Relaxed structures from a DFT study of Ru(CH2CHCHCH2) adsorbed on Ru(10-15) precovered with 8.9 O per nm²

They can include metastable forms and reference structures, such as a clean host or a free molecule. Learned potentials proposed many of the starting structures, and made any amorphous part.

A slab (C4H6O12Ru81), relaxed in rev-vdW-DF2 with the first 40 atoms held:
103
Lattice="12.5651 0 0 -1.1695 10.7792 0 0 0 25" pbc="T T F"
Ru 6.883 0.747 6
Ru 6.591 3.442 6
Ru 6.299 6.136 6
Ru 6.006 8.831 6
Ru 0.308 0.034 6.134
Ru 0.016 2.728 6.134
Ru -0.276 5.423 6.134
Ru -0.569 8.118 6.134
Ru 4.544 1.856 6.803
Ru 4.252 4.551 6.803
Ru 3.96 7.246 6.803
Ru 3.667 9.941 6.803
Ru 10.535 1.143 6.937
Ru 10.242 3.838 6.937
Ru 9.95 6.533 6.937
Ru 9.657 9.227 6.937
Ru 2.498 0.271 7.607
Ru 2.205 2.966 7.607
Ru 1.913 5.661 7.607
Ru 1.621 8.355 7.607
Ru 8.196 2.252 7.741
Ru 7.903 4.947 7.741
Ru 7.611 7.642 7.741
Ru 7.318 10.337 7.741
Ru 0.159 1.381 8.411
Ru -0.134 4.075 8.411
Ru -0.426 6.77 8.411
Ru -0.718 9.465 8.411
Ru 6.149 0.667 8.544
Ru 5.857 3.362 8.544
Ru 5.564 6.057 8.544
Ru 5.272 8.752 8.544
Ru 10.385 2.49 9.214
Ru 10.092 5.185 9.214
Ru 9.8 7.88 9.214
Ru 9.508 10.574 9.214
Ru 3.81 1.777 9.348
Ru 3.518 4.471 9.348
Ru 3.225 7.166 9.348
Ru 2.933 9.861 9.348
Ru 8.345 0.906 9.994
Ru 8.066 3.623 10.011
Ru 7.749 6.304 9.972
Ru 7.477 8.989 10
Ru 1.749 0.194 10.102
Ru 1.164 5.577 10.122
Ru 0.882 8.248 10.135
Ru 1.485 2.879 10.184
Ru 5.966 2.015 10.81
Ru 5.691 4.706 10.811
Ru 5.392 7.392 10.812
Ru 5.076 10.1 10.831
Ru 11.956 1.302 10.902
Ru 11.667 3.999 10.949
Ru 11.405 6.675 10.924
Ru 11.117 9.381 10.93
Ru 3.645 3.095 11.606
Ru 3.383 5.817 11.639
Ru 3.058 8.515 11.58
Ru 3.991 0.435 11.657
Ru 9.632 2.391 11.719
Ru 8.782 10.559 11.747
Ru 9.353 5.132 11.795
Ru 9.093 7.831 11.794
Ru 0.746 9.572 12.334
Ru 1.588 1.506 12.432
Ru 7.558 0.871 12.457
Ru 7.332 3.47 12.476
Ru 1.296 4.165 12.46
Ru 0.99 6.994 12.47
Ru 6.641 8.943 12.494
Ru 6.906 6.198 12.595
Ru 11.809 2.619 13.186
Ru 11.539 5.257 13.242
O 8.779 6.44 13.208
Ru 11.342 8.124 13.188
O 8.416 9.211 13.198
Ru 10.978 10.617 13.22
O 2.866 0.209 13.316
Ru 5.101 4.662 13.344
O 2.294 5.705 13.299
Ru 4.8 7.328 13.338
Ru 5.38 2.01 13.375
Ru 4.501 10.02 13.38
Ru 9.51 3.522 14.018
O 0.457 1.382 14.12
O 0.241 4.032 14.201
O -0.126 6.755 14.17
O 5.996 6.109 14.447
O 10.986 9.335 14.639
O 5.49 0.618 14.697
O 5.194 3.36 14.729
O 4.571 8.63 14.705
H 9.528 6.089 15.502
H 9.93 1.107 15.574
C 9.897 2.188 15.729
C 9.667 5.024 15.693
H 7.702 2.212 15.824
C 8.508 4.227 15.848
H 7.513 4.672 15.762
C 8.622 2.802 15.872
H 10.786 2.602 16.213
H 10.611 4.752 16.172

A slab (C4H6O12Ru81), relaxed in rev-vdW-DF2 with the first 40 atoms held:
103
Lattice="12.5651 0 0 -1.1695 10.7792 0 0 0 25" pbc="T T F"
Ru 6.883 0.747 6
Ru 6.591 3.442 6
Ru 6.299 6.136 6
Ru 6.006 8.831 6
Ru 0.308 0.034 6.134
Ru 0.016 2.728 6.134
Ru -0.276 5.423 6.134
Ru -0.569 8.118 6.134
Ru 4.544 1.856 6.803
Ru 4.252 4.551 6.803
Ru 3.96 7.246 6.803
Ru 3.667 9.941 6.803
Ru 10.535 1.143 6.937
Ru 10.242 3.838 6.937
Ru 9.95 6.533 6.937
Ru 9.657 9.227 6.937
Ru 2.498 0.271 7.607
Ru 2.205 2.966 7.607
Ru 1.913 5.661 7.607
Ru 1.621 8.355 7.607
Ru 8.196 2.252 7.741
Ru 7.903 4.947 7.741
Ru 7.611 7.642 7.741
Ru 7.318 10.337 7.741
Ru 0.159 1.381 8.411
Ru -0.134 4.075 8.411
Ru -0.426 6.77 8.411
Ru -0.718 9.465 8.411
Ru 6.149 0.667 8.544
Ru 5.857 3.362 8.544
Ru 5.564 6.057 8.544
Ru 5.272 8.752 8.544
Ru 10.385 2.49 9.214
Ru 10.092 5.185 9.214
Ru 9.8 7.88 9.214
Ru 9.508 10.574 9.214
Ru 3.81 1.777 9.348
Ru 3.518 4.471 9.348
Ru 3.225 7.166 9.348
Ru 2.933 9.861 9.348
Ru 8.346 0.906 9.99
Ru 8.067 3.62 10.03
Ru 7.745 6.298 9.993
Ru 7.463 8.985 10.001
Ru 1.744 0.2 10.095
Ru 1.49 2.879 10.14
Ru 1.187 5.59 10.134
Ru 0.89 8.258 10.119
Ru 5.973 2.013 10.778
Ru 5.694 4.701 10.797
Ru 5.396 7.391 10.813
Ru 5.086 10.084 10.81
Ru 11.956 1.296 10.943
Ru 11.659 4.008 10.943
Ru 11.412 6.7 10.941
Ru 11.102 9.385 10.955
Ru 3.988 0.43 11.631
Ru 3.647 3.148 11.617
Ru 3.338 5.802 11.612
Ru 3.07 8.497 11.586
Ru 8.784 10.536 11.738
Ru 9.638 2.422 11.838
Ru 9.381 5.147 11.825
Ru 9.081 7.832 11.801
Ru 1.373 4.223 12.348
Ru 1.153 6.967 12.348
Ru 0.748 9.586 12.325
Ru 7.528 0.834 12.438
Ru 1.648 1.526 12.393
Ru 7.321 3.467 12.543
Ru 6.913 6.17 12.504
Ru 6.575 8.914 12.509
Ru 11.91 2.699 13.191
Ru 11.643 5.288 13.204
O 8.715 6.45 13.223
Ru 11.36 8.127 13.24
O 8.35 9.184 13.165
O 2.883 0.206 13.296
Ru 5.317 1.989 13.347
Ru 10.968 10.691 13.268
Ru 5.029 4.624 13.365
Ru 4.722 7.319 13.359
Ru 4.477 10.04 13.368
O 8.529 2.19 13.652
O 0.06 6.855 13.999
O 0.522 1.388 14.079
O 0.467 4.125 14.121
Ru 9.701 3.739 14.174
O 10.45 9.278 14.422
O 5.402 0.616 14.694
O 5.011 3.288 14.732
O 4.744 5.968 14.71
O 4.496 8.671 14.705
H 10.099 6.485 15.284
C 10.267 5.443 15.56
H 10.48 1.601 15.92
C 10.47 2.693 15.954
C 9.116 4.735 16.013
H 8.13 5.208 16.041
H 11.239 5.234 16.016
H 11.423 3.153 16.224
C 9.23 3.332 16.242
H 8.322 2.75 16.419

A slab (C4H6O12Ru81), relaxed in rev-vdW-DF2 with the first 40 atoms held:
103
Lattice="12.5651 0 0 -1.1695 10.7792 0 0 0 25" pbc="T T F"
Ru 6.883 0.747 6
Ru 6.591 3.442 6
Ru 6.299 6.136 6
Ru 6.006 8.831 6
Ru 0.308 0.034 6.134
Ru 0.016 2.728 6.134
Ru -0.276 5.423 6.134
Ru -0.569 8.118 6.134
Ru 4.544 1.856 6.803
Ru 4.252 4.551 6.803
Ru 3.96 7.246 6.803
Ru 3.667 9.941 6.803
Ru 10.535 1.143 6.937
Ru 10.242 3.838 6.937
Ru 9.95 6.533 6.937
Ru 9.657 9.227 6.937
Ru 2.498 0.271 7.607
Ru 2.205 2.966 7.607
Ru 1.913 5.661 7.607
Ru 1.621 8.355 7.607
Ru 8.196 2.252 7.741
Ru 7.903 4.947 7.741
Ru 7.611 7.642 7.741
Ru 7.318 10.337 7.741
Ru 0.159 1.381 8.411
Ru -0.134 4.075 8.411
Ru -0.426 6.77 8.411
Ru -0.718 9.465 8.411
Ru 6.149 0.667 8.544
Ru 5.857 3.362 8.544
Ru 5.564 6.057 8.544
Ru 5.272 8.752 8.544
Ru 10.385 2.49 9.214
Ru 10.092 5.185 9.214
Ru 9.8 7.88 9.214
Ru 9.508 10.574 9.214
Ru 3.81 1.777 9.348
Ru 3.518 4.471 9.348
Ru 3.225 7.166 9.348
Ru 2.933 9.861 9.348
Ru 8.356 0.899 10
Ru 8.063 3.614 10.003
Ru 7.741 6.303 9.983
Ru 7.461 8.99 9.979
Ru 1.76 0.187 10.113
Ru 1.17 5.577 10.119
Ru 1.494 2.892 10.173
Ru 0.901 8.274 10.19
Ru 5.979 2.013 10.8
Ru 5.681 4.703 10.809
Ru 5.375 7.402 10.828
Ru 5.093 10.103 10.819
Ru 11.958 1.301 10.925
Ru 11.664 3.992 10.935
Ru 11.39 6.68 10.925
Ru 11.11 9.375 10.913
Ru 3.989 0.433 11.644
Ru 3.669 3.123 11.62
Ru 3.4 5.816 11.633
Ru 3.083 8.515 11.611
Ru 9.636 2.384 11.709
Ru 9.353 5.119 11.792
Ru 9.094 7.831 11.796
Ru 8.781 10.537 11.758
Ru 1.635 1.553 12.411
Ru 1.287 4.163 12.448
Ru 1.024 6.939 12.447
Ru 7.578 0.875 12.457
Ru 7.308 3.485 12.479
Ru 6.927 6.2 12.497
Ru 6.654 8.936 12.487
Ru 0.749 9.571 12.459
Ru 11.308 8.034 13.148
Ru 11.798 2.624 13.183
Ru 11.526 5.27 13.224
O 8.73 6.427 13.212
O 8.459 9.198 13.229
Ru 10.992 10.714 13.162
O 2.919 0.289 13.305
O 2.304 5.673 13.276
Ru 5.4 1.995 13.37
Ru 5.114 4.616 13.375
Ru 4.807 7.375 13.382
Ru 4.528 10.034 13.376
Ru 9.489 3.503 14.01
O 0.483 1.423 14.103
O -0.124 6.756 14.141
O 0.214 4.047 14.189
O -0.373 9.485 14.164
O 5.544 0.622 14.707
O 4.904 5.989 14.7
O 4.637 8.697 14.749
O 5.232 3.307 14.766
H 9.338 6.044 15.51
H 10.062 1.103 15.55
C 9.963 2.178 15.711
C 9.544 4.99 15.697
H 7.771 2.053 15.806
H 7.415 4.487 15.786
C 8.649 2.704 15.858
C 8.442 4.118 15.853
H 10.822 2.646 16.201
H 10.507 4.779 16.17

A slab (C4H6O12Ru81), relaxed in rev-vdW-DF2 with the first 40 atoms held:
103
Lattice="12.5651 0 0 -1.1695 10.7792 0 0 0 25" pbc="T T F"
Ru 6.883 0.747 6
Ru 6.591 3.442 6
Ru 6.299 6.136 6
Ru 6.006 8.831 6
Ru 0.308 0.034 6.134
Ru 0.016 2.728 6.134
Ru -0.276 5.423 6.134
Ru -0.569 8.118 6.134
Ru 4.544 1.856 6.803
Ru 4.252 4.551 6.803
Ru 3.96 7.246 6.803
Ru 3.667 9.941 6.803
Ru 10.535 1.143 6.937
Ru 10.242 3.838 6.937
Ru 9.95 6.533 6.937
Ru 9.657 9.227 6.937
Ru 2.498 0.271 7.607
Ru 2.205 2.966 7.607
Ru 1.913 5.661 7.607
Ru 1.621 8.355 7.607
Ru 8.196 2.252 7.741
Ru 7.903 4.947 7.741
Ru 7.611 7.642 7.741
Ru 7.318 10.337 7.741
Ru 0.159 1.381 8.411
Ru -0.134 4.075 8.411
Ru -0.426 6.77 8.411
Ru -0.718 9.465 8.411
Ru 6.149 0.667 8.544
Ru 5.857 3.362 8.544
Ru 5.564 6.057 8.544
Ru 5.272 8.752 8.544
Ru 10.385 2.49 9.214
Ru 10.092 5.185 9.214
Ru 9.8 7.88 9.214
Ru 9.508 10.574 9.214
Ru 3.81 1.777 9.348
Ru 3.518 4.471 9.348
Ru 3.225 7.166 9.348
Ru 2.933 9.861 9.348
Ru 8.351 0.903 9.996
Ru 8.063 3.617 10.008
Ru 7.74 6.303 9.981
Ru 7.473 8.993 9.995
Ru 1.752 0.193 10.101
Ru 1.165 5.577 10.123
Ru 0.889 8.249 10.137
Ru 1.498 2.879 10.184
Ru 5.978 2.015 10.8
Ru 5.675 4.7 10.815
Ru 5.372 7.398 10.828
Ru 5.086 10.105 10.823
Ru 11.952 1.306 10.904
Ru 11.665 3.996 10.946
Ru 11.401 6.679 10.923
Ru 11.119 9.378 10.928
Ru 3.666 3.118 11.622
Ru 3.389 5.819 11.641
Ru 3.077 8.507 11.593
Ru 3.983 0.437 11.655
Ru 9.643 2.38 11.715
Ru 9.361 5.128 11.793
Ru 9.097 7.831 11.791
Ru 8.787 10.556 11.75
Ru 0.748 9.575 12.333
Ru 1.587 1.506 12.434
Ru 7.573 0.876 12.456
Ru 7.311 3.488 12.483
Ru 1.282 4.159 12.455
Ru 6.934 6.199 12.497
Ru 0.977 6.996 12.463
Ru 6.629 8.932 12.494
Ru 11.806 2.619 13.188
Ru 11.535 5.26 13.242
O 8.741 6.431 13.215
Ru 11.335 8.126 13.188
O 8.418 9.202 13.197
Ru 10.985 10.62 13.218
O 2.867 0.212 13.318
O 2.27 5.7 13.269
Ru 5.396 1.997 13.372
Ru 5.113 4.619 13.378
Ru 4.802 7.364 13.382
Ru 4.512 10.037 13.374
Ru 9.491 3.522 14.012
O 0.459 1.385 14.124
O 0.232 4.035 14.205
O -0.133 6.759 14.171
O 10.987 9.341 14.638
O 5.516 0.622 14.707
O 4.899 5.988 14.708
O 4.615 8.695 14.74
O 5.23 3.307 14.767
H 9.951 1.09 15.54
H 9.5 6.071 15.524
C 9.911 2.169 15.706
C 9.65 5.006 15.701
H 7.718 2.17 15.825
H 7.499 4.62 15.805
C 8.632 2.769 15.868
C 8.504 4.193 15.865
H 10.801 2.587 16.185
H 10.605 4.739 16.165

A slab (C4H6O12Ru81), relaxed in rev-vdW-DF2 with the first 40 atoms held:
103
Lattice="12.5651 0 0 -1.1695 10.7792 0 0 0 25" pbc="T T F"
Ru 6.883 0.747 6
Ru 6.591 3.442 6
Ru 6.299 6.136 6
Ru 6.006 8.831 6
Ru 0.308 0.034 6.134
Ru 0.016 2.728 6.134
Ru -0.276 5.423 6.134
Ru -0.569 8.118 6.134
Ru 4.544 1.856 6.803
Ru 4.252 4.551 6.803
Ru 3.96 7.246 6.803
Ru 3.667 9.941 6.803
Ru 10.535 1.143 6.937
Ru 10.242 3.838 6.937
Ru 9.95 6.533 6.937
Ru 9.657 9.227 6.937
Ru 2.498 0.271 7.607
Ru 2.205 2.966 7.607
Ru 1.913 5.661 7.607
Ru 1.621 8.355 7.607
Ru 8.196 2.252 7.741
Ru 7.903 4.947 7.741
Ru 7.611 7.642 7.741
Ru 7.318 10.337 7.741
Ru 0.159 1.381 8.411
Ru -0.134 4.075 8.411
Ru -0.426 6.77 8.411
Ru -0.718 9.465 8.411
Ru 6.149 0.667 8.544
Ru 5.857 3.362 8.544
Ru 5.564 6.057 8.544
Ru 5.272 8.752 8.544
Ru 10.385 2.49 9.214
Ru 10.092 5.185 9.214
Ru 9.8 7.88 9.214
Ru 9.508 10.574 9.214
Ru 3.81 1.777 9.348
Ru 3.518 4.471 9.348
Ru 3.225 7.166 9.348
Ru 2.933 9.861 9.348
Ru 8.354 0.896 10.004
Ru 8.059 3.602 10.021
Ru 7.755 6.281 10.016
Ru 7.445 8.989 9.978
Ru 1.774 0.176 10.134
Ru 1.461 2.907 10.108
Ru 0.878 8.283 10.129
Ru 1.198 5.574 10.176
Ru 5.99 2.007 10.808
Ru 5.676 4.702 10.826
Ru 5.395 7.4 10.824
Ru 5.109 10.1 10.798
Ru 11.675 4.003 10.928
Ru 11.397 6.707 10.945
Ru 11.104 9.393 10.932
Ru 11.955 1.277 10.966
Ru 3.964 0.408 11.646
Ru 3.378 5.805 11.626
Ru 3.097 8.529 11.649
Ru 3.678 3.151 11.677
Ru 9.085 7.753 11.664
Ru 9.59 2.358 11.79
Ru 9.282 5.118 11.772
Ru 8.787 10.486 11.761
Ru 1.596 1.529 12.325
Ru 1.279 4.282 12.422
Ru 1.057 6.922 12.399
Ru 7.572 0.89 12.538
Ru 7.366 3.441 12.522
Ru 7.055 6.333 12.548
Ru 6.75 8.912 12.504
Ru 0.678 9.735 12.455
Ru 11.841 2.618 13.144
Ru 11.457 5.38 13.232
Ru 11.173 8.112 13.223
Ru 12.117 0.066 13.259
Ru 5.305 1.843 13.317
O 2.507 2.958 13.314
O 1.97 8.469 13.286
Ru 4.518 10.087 13.31
Ru 4.67 7.277 13.37
Ru 4.991 4.636 13.466
O 8.665 2.232 13.601
O 9.723 4.924 13.688
O 6.895 4.829 13.879
O 7.361 7.728 14.048
Ru 8.89 9.025 13.968
O 0.18 4.11 14.119
O -0.113 6.83 14.065
O -0.364 9.598 14.175
O 4.868 2.985 14.645
O 4.427 8.843 14.625
O 4.293 5.942 14.657
C 11.863 1.36 15.104
H 9.168 0.62 15.181
H 11.132 2.199 15.182
C 11.273 0.081 15.416
C 8.691 10.607 15.482
H 0.264 1.576 15.567
H 10.752 10.145 15.933
C 8.24 9.377 16.004
H 7.171 9.194 16.124
H 8.905 8.759 16.617

A slab (C4H6O12Ru81), relaxed in rev-vdW-DF2 with the first 40 atoms held:
103
Lattice="12.5651 0 0 -1.1695 10.7792 0 0 0 25" pbc="T T F"
Ru 6.883 0.747 6
Ru 6.591 3.442 6
Ru 6.299 6.136 6
Ru 6.006 8.831 6
Ru 0.308 0.034 6.134
Ru 0.016 2.728 6.134
Ru -0.276 5.423 6.134
Ru -0.569 8.118 6.134
Ru 4.544 1.856 6.803
Ru 4.252 4.551 6.803
Ru 3.96 7.246 6.803
Ru 3.667 9.941 6.803
Ru 10.535 1.143 6.937
Ru 10.242 3.838 6.937
Ru 9.95 6.533 6.937
Ru 9.657 9.227 6.937
Ru 2.498 0.271 7.607
Ru 2.205 2.966 7.607
Ru 1.913 5.661 7.607
Ru 1.621 8.355 7.607
Ru 8.196 2.252 7.741
Ru 7.903 4.947 7.741
Ru 7.611 7.642 7.741
Ru 7.318 10.337 7.741
Ru 0.159 1.381 8.411
Ru -0.134 4.075 8.411
Ru -0.426 6.77 8.411
Ru -0.718 9.465 8.411
Ru 6.149 0.667 8.544
Ru 5.857 3.362 8.544
Ru 5.564 6.057 8.544
Ru 5.272 8.752 8.544
Ru 10.385 2.49 9.214
Ru 10.092 5.185 9.214
Ru 9.8 7.88 9.214
Ru 9.508 10.574 9.214
Ru 3.81 1.777 9.348
Ru 3.518 4.471 9.348
Ru 3.225 7.166 9.348
Ru 2.933 9.861 9.348
Ru 8.337 0.897 9.982
Ru 8.067 3.601 10.015
Ru 7.751 6.295 9.974
Ru 7.501 8.991 10.012
Ru 1.749 0.225 10.127
Ru 1.466 2.861 10.143
Ru 1.151 5.598 10.11
Ru 0.87 8.246 10.096
Ru 5.978 1.996 10.845
Ru 5.67 4.708 10.843
Ru 5.396 7.399 10.816
Ru 5.106 10.11 10.817
Ru 11.976 1.317 10.894
Ru 11.418 6.685 10.932
Ru 11.691 3.972 10.969
Ru 11.109 9.384 10.958
Ru 3.97 0.442 11.629
Ru 3.403 5.82 11.641
Ru 9.664 2.494 11.711
Ru 3.706 3.131 11.669
Ru 9.383 5.059 11.726
Ru 3.137 8.513 11.677
Ru 8.816 10.422 11.727
Ru 9.087 7.83 11.75
Ru 1.25 4.269 12.383
Ru 0.953 6.985 12.418
Ru 0.734 9.583 12.352
Ru 1.514 1.528 12.497
Ru 7.272 3.506 12.462
Ru 7.016 6.198 12.481
Ru 6.656 8.919 12.511
Ru 7.546 0.833 12.567
Ru 11.591 5.37 13.181
O 8.871 6.39 13.163
Ru 11.288 8.135 13.229
O 2.84 0.28 13.28
Ru 11.741 2.713 13.291
O 2.529 3.055 13.301
O 2.233 5.736 13.3
Ru 4.534 9.98 13.348
Ru 10.9 10.638 13.251
Ru 5.377 1.963 13.386
Ru 5.158 4.67 13.395
Ru 4.878 7.394 13.358
O 1.989 8.401 13.37
Ru 9.794 1.069 13.736
O 0.403 1.402 14.171
O 5.867 8.836 14.404
O 8.138 0.951 14.482
O 5.317 0.505 14.652
O 5.289 3.318 14.743
O 4.942 6.07 14.705
O 10.918 9.291 14.657
C 10.988 5.1 15.228
C 11.74 6.305 15.238
C 11.617 3.8 15.309
H 9.896 5.147 15.307
C 10.831 2.602 15.353
H 9.754 2.764 15.507
H 0.24 6.277 15.489
H 11.227 7.22 15.543
H 0.093 3.755 15.645
H 11.273 1.759 15.896

A slab (O12Ru80), relaxed in rev-vdW-DF2 with the first 40 atoms held:
92
Lattice="12.5651 0 0 -1.1695 10.7792 0 0 0 25" pbc="T T F"
Ru 6.883 0.747 6
Ru 6.591 3.442 6
Ru 6.299 6.136 6
Ru 6.006 8.831 6
Ru 0.308 0.034 6.134
Ru 0.016 2.728 6.134
Ru -0.276 5.423 6.134
Ru -0.569 8.118 6.134
Ru 4.544 1.856 6.803
Ru 4.252 4.551 6.803
Ru 3.96 7.246 6.803
Ru 3.667 9.941 6.803
Ru 10.535 1.143 6.937
Ru 10.242 3.838 6.937
Ru 9.95 6.533 6.937
Ru 9.657 9.227 6.937
Ru 2.498 0.271 7.607
Ru 2.205 2.966 7.607
Ru 1.913 5.661 7.607
Ru 1.621 8.355 7.607
Ru 8.196 2.252 7.741
Ru 7.903 4.947 7.741
Ru 7.611 7.642 7.741
Ru 7.318 10.337 7.741
Ru 0.159 1.381 8.411
Ru -0.134 4.075 8.411
Ru -0.426 6.77 8.411
Ru -0.718 9.465 8.411
Ru 6.149 0.667 8.544
Ru 5.857 3.362 8.544
Ru 5.564 6.057 8.544
Ru 5.272 8.752 8.544
Ru 10.385 2.49 9.214
Ru 10.092 5.185 9.214
Ru 9.8 7.88 9.214
Ru 9.508 10.574 9.214
Ru 3.81 1.777 9.348
Ru 3.518 4.471 9.348
Ru 3.225 7.166 9.348
Ru 2.933 9.861 9.348
Ru 8.353 0.907 9.998
Ru 8.077 3.618 10.011
Ru 7.755 6.3 9.971
Ru 7.481 8.983 10
Ru 1.746 0.2 10.102
Ru 1.171 5.58 10.115
Ru 0.883 8.252 10.134
Ru 1.486 2.876 10.185
Ru 5.971 2.013 10.819
Ru 5.693 4.708 10.811
Ru 5.398 7.387 10.811
Ru 5.078 10.1 10.826
Ru 11.951 1.3 10.892
Ru 11.658 4.001 10.931
Ru 11.41 6.691 10.905
Ru 11.114 9.379 10.929
Ru 3.994 0.439 11.644
Ru 3.643 3.097 11.608
Ru 3.387 5.821 11.634
Ru 3.061 8.518 11.583
Ru 9.625 2.411 11.739
Ru 9.373 5.089 11.767
Ru 9.104 7.807 11.809
Ru 8.781 10.551 11.756
Ru 0.742 9.586 12.334
Ru 7.316 3.456 12.45
Ru 1.304 4.187 12.442
Ru 7.557 0.859 12.453
Ru 1.534 1.533 12.453
Ru 0.988 7.021 12.475
Ru 6.654 8.936 12.487
Ru 6.933 6.181 12.602
Ru 11.809 2.635 13.152
Ru 11.578 5.346 13.192
O 8.832 6.347 13.215
Ru 11.342 8.136 13.2
O 8.429 9.192 13.201
Ru 10.978 10.648 13.225
O 2.844 0.253 13.28
Ru 5.097 4.67 13.333
O 2.295 5.721 13.292
Ru 4.817 7.31 13.334
Ru 5.37 1.986 13.366
Ru 4.5 9.997 13.373
O 0.18 4.069 14.145
O 0.439 1.416 14.158
O -0.087 6.808 14.193
O 6.012 6.105 14.437
O 11.072 9.372 14.637
O 5.412 0.589 14.675
O 5.184 3.349 14.693
O 4.576 8.614 14.697
